DFT results

* KScO2 (P6_3/mmc, No. 194): HISS theoretical minimum direct band gap 6.943 eV
* Zr2S (P63/mmc), +0.75% uniaxial strain along [0001]: r2SCAN+SOC mean atomic volume 21 Å³ per atom
* Mg2TeS (Pm, No. 6): r2SCAN+D3(BJ) (remark: doubtful: it includes the strain energy of another functional's geometry) enthalpy of mixing ΔH_mix from the R3m end members MgS and MgTe 35.52 meV atom⁻¹
* rubidium tellurite (P321, No. 150), +1.5% biaxial strain in the (0001) plane: PET-OMAD-S (machine-learned potential) min. optical phonon freq. at Γ (imag. as negative) 49.62 cm^-1